The (001) face of monoclinic AlNbO4 (space group No. 12) (18.5 Å film) was studied in PET-OMat-S (machine-learned potential), where its specific surface energy equals 0.68 J/m².
TaMn2Ge (space group No. 225) was studied in DFT (r2SCAN), where its theoretical VBM–CBM gap equals 0.00 eV.
A neutral S vacancy (site 2 of 4) in Zr3S4Te2 (space group P3m1) (36-atom cell) was studied in HSE06+D3(BJ), where its DOS within ~0.4 eV of EF equals 0.219 states/eV per atom.
Hg2SeTe (space group No. 160) was studied in DFT (LDA), where its theoretical HOMO-LUMO gap equals 0.000 eV.
Within BEEF-vdW, a V_Ni⁰ center (12-fold site) in Ni2CuAl5 (space group No. 160) (32-atom cell, from the pure elements) (remark: doubtful: it includes the strain energy of another functional's geometry) is found to have a defect formation energy of 1.23 eV.
Within HSE12, the (100) face of high-temperature BaGeO3 (4.6 Å film) is found to have a theoretical VBM–CBM gap of 5.85 eV.
The (001) face of ZrNb2Mo2 (space group No. 63) (9.3 Å film) was studied in HSE03, where its theoretical VBM–CBM gap equals 0.00 eV.
Within DFT (r2SCAN), ScBiFe2O6 (space group R3) is found to have a lattice constant a of 5.398 Å and a cell length c of 14.02 Å.
Within SevenNet-l3i5 (machine-learned potential), an Ag_Ti center (6-fold site) in Ti2Ni (space group No. 227) (1 in 16) is found to have an energy of substitution of 0.86 eV.
A neutral Cl vacancy (next to 2 Mg and 1 V) in MgV2Cl6 (space group C2/m) (27-atom cell) was studied in MS1 (remark: not the ground state), where its theoretical largest energy gap near the Fermi level equals 1.589 eV and its theoretical HOMO-LUMO gap equals 1.589 eV.
Within HSEsol, the (11-20) surface of rhombohedral BaBiO3 (space group R-3) (9.3 Å film) is found to have an electron affinity of 4.08 eV.
A Na_Hf center (13-fold site) in Hf3TaRu2 (space group No. 123) (1 in 12) was studied in hybrid DFT (HSE06) (remark: doubtful: this method may have relaxed the cell to another structure than the given one), where its DOS within ~0.4 eV of EF equals 0.249 states/eV per atom.
Within DFT (r2SCAN), a sheet of SnGeSb4Te8 (space group C2/m) (2 layers) is found to have an electron affinity of 4.21 eV.
BaCaRh4In2 (space group No. 10) was studied in mBEEF (remark: doubtful: it includes the strain energy of another functional's geometry), where its energy relative to the composition-weighted average of BaRh2In and CaRh2In in their R-3m forms equals 10.57 meV atom⁻¹.
Within hybrid DFT (HSE06), a Cd_In center (site 1 of 2) in Ti12In3Sn (space group No. 47) (1 in 6) is found to have a DOS within ~0.4 eV of EF of 0.992 states/eV per atom.
Within hybrid DFT (HSE06), AcLaTl2Se4 (space group No. 10) is found to have an isotropic shear modulus μ (Hill approximation) of 19.25 GPa, a Hill-averaged Young's modulus of 48.86 GPa, a VRH Poisson's ratio of 0.269, a longitudinal sound velocity vl (polycrystalline) of 3.007 km/s, a transverse elastic wave velocity in the polycrystal of 1.690 km/s and a θD from the mean sound velocity of 173.5 K.
CrTaC2 (space group R-3m) was studied in DFT (r2SCAN), where its DOS within ~0.4 eV of EF equals 0.336 states/eV per atom, its spin polarisation of the electronic states near the Fermi level equals 28.92 % and its maximum local spin moment equals 2.352 Bohr magnetons.
Within DFT (r2SCAN), an As_Te center (site 2 of 3) in Mg3Cd2ZnTe6 (space group No. 115) (1 in 24) is found to have a lattice constant a of 4.531 Å, a cell length c of 19.36 Å, a mean distance between the dopant and its 4 nearest neighbours of 2.611 Å and a volume change per atom of -0.900 %.
Within DFT-PBEsol, a V_Ge⁰ center in Fe5Ge (space group No. 164) (36-atom cell) is found to have a DOS within ~0.4 eV of EF of 0.878 states/eV per atom, a spin polarisation of the electronic states near the Fermi level of -8.67 %, a total spin magnetic moment of the cell of 62.17 Bohr magnetons and a maximum local spin moment of 2.403 Bohr magnetons.
A Na_Ta center (site 3 of 3) in TaSe2 (space group No. 187) (1 in 12) was studied in SevenNet-l3i5 (machine-learned potential) (remark: doubtful: it includes the strain energy of another functional's geometry), where its energy of substitution equals 1.44 eV.
The (010) face of Mo3Ag (space group No. 65) (4.3 Å film) was studied in DFT (r2SCAN), where its specific surface energy equals 2.06 J/m².
SrPd3CuAg (space group No. 194) was studied in MACE-MPA-0 (machine-learned potential), where its formation enthalpy equals -0.34 eV atom⁻¹.
Within r2SCAN+SOC, the (100) face of Pt4Pd3 (space group No. 71) (6.9 Å film) is found to have a work function φ of 4.85 eV.
Within rVV10, a sheet of Sn2InSbTe5 (space group No. 36) (1 layer) is found to have an average nearest-neighbor distance of 2.921 Å, a separation of the outermost nuclei along the surface normal of 12.21 Å, a lattice constant a of 4.410 Å and a b-axis lattice constant of 11.97 Å.
A sheet of V3Te2 (space group No. 139) (1 layer) was studied in r2SCAN+D3(BJ), where its work function φ equals 3.95 eV.
Within hybrid DFT (HSE06), the (100) surface of CaHfV2O8 (space group I-4m2) (7.0 Å film) is found to have an average nearest-neighbor distance of 1.781 Å, a slab thickness between the outermost nuclei of 6.262 Å and a shortest interatomic contact of 1.611 Å.
Within MACE-MPA-0 (machine-learned potential), a V_Sn⁰ center (next to 6 Au) in AuCuSn2 (space group No. 164) (36-atom cell, from the pure elements) is found to have a defect formation energy of 1.01 eV.
A V_Si⁰ center (site 1 of 3) in TiSi5C6 (space group No. 146) (48-atom cell) was studied in DFT-PBEsol, where its theoretical HOMO-LUMO gap equals 0.244 eV.
Within hybrid DFT (HSE06), a Cu_Zn⁰ center (next to 10 Cu and 4 Zn) in Cu4Zn3 (space group No. 139) (35-atom cell, Zn-rich) (remark: doubtful: it includes the strain energy of another functional's geometry) is found to have a defect formation energy of 0.44 eV.
Within PET-OMat-S (machine-learned potential), SnS2 (space group No. 122) is found to have a formation enthalpy of -0.33 eV atom⁻¹. Experiment gives SnS2 (P-3m1) a formation enthalpy of -167 kJ/mol (298 K).
Within DFT (r2SCAN), MgTaIrZn (space group No. 216) is found to have a V/N of 15.5 Å3/atom.
Within hybrid DFT (HSE06), the (11-20) face of Au3In4Bi3 (space group No. 156) (4.4 Å film) (remark: doubtful) is found to have a theoretical VBM–CBM gap of 0.36 eV.